{"compound": "arsenene on WSTe", "method": "r2SCAN+rVV10 with HSE06 band edges", "Ec(top layer) - Ec(bottom layer) [eV]": -0.529}
{"compound": "Nb3Ir/InGaAs2 (001) stack", "method": "r2SCAN with HSE06 band edges", "remark": "this method failed its lab check", "barrier height ΦBn [eV]": -0.01, "barrier height ΦBp [eV]": 0.53}
{"compound": "P63/mmc Zr3Al3C5(0001) on Pm-3m KMgF3(100)", "method": "r2SCAN+rVV10", "remark": "this method failed a lab check: work of separation", "W_sep [J/m2]": 0.80}
{"compound": "Al0.4375Ga0.5625Sb/Al0.0625Ga0.9375Sb heterojunction, strained to GaSb (001)", "method": "HSE06 with spin–orbit coupling", "Ec(second layer) - Ec(first layer) [eV]": -0.318, "Ev(first layer) - Ev(second layer) [eV]": -0.161, "calculated Eg(first layer) [eV]": 1.120, "calculated Eg(second layer) [eV]": 0.640}
{"compound": "film of a-Si0.8Sn0.2O2 on 4H-SiC", "method": "r2SCAN with hybrid band edges", "remark": "a learned potential made the glass", "ΔEv (hole barrier) [eV]": 3.267}
{"compound": "orthorhombic LaRh (010) on top of tetragonal Ni3P (110)", "method": "r2SCAN+rVV10", "W_sep [J/m2]": 2.40, "shortest distance across the interface [Å]": 2.39, "junction contact potential [eV]": -2.05}
{"compound": "WC-type MoP (10-11)/wurtz-stannite Cu2CdSiSe4 (110) contact", "method": "r2SCAN+rVV10 with HSE06 band edges", "remark": "this method failed a lab check: a barrier's change between two metals on one substrate", "barrier height ΦBn [eV]": 0.28, "barrier height ΦBp [eV]": 1.30}
{"compound": "rock-salt NdS (100) on top of monoclinic TiS3 (001)", "method": "r2SCAN+rVV10", "shortest distance across the interface [Å]": 2.73, "interface dipole [eV]": -2.47}
{"compound": "ZrCr2/AlGaN2 (0001) stack", "method": "r2SCAN with HSE06 band edges", "remark": "this method failed its lab check", "barrier height ΦBn [eV]": 1.15, "barrier height ΦBp [eV]": 3.03}
{"compound": "MoSSe monolayer (S side down)/Ni (100)", "method": "r2SCAN+rVV10 with HSE06 band edges", "remark": "this method failed a lab check: a barrier's change between two contacts, against spectra", "barrier height ΦBn [eV]": 0.676, "barrier height ΦBp [eV]": 1.271}
{"compound": "tetragonal ZnSiAs2 (100)/tetragonal ZnGeP2 (100), coincidence cell 3", "method": "HSE06 hybrid DFT", "remark": "not checked against measurements", "Ev(film) - Ev(substrate) [eV]": 0.24, "Ec(film) - Ec(substrate) [eV]": 0.06}
{"compound": "Ti5Te4/c-BN (001) stack", "method": "r2SCAN with HSE06 band edges", "remark": "this method failed its lab check", "barrier height ΦBn [eV]": 2.77, "barrier height ΦBp [eV]": 3.01}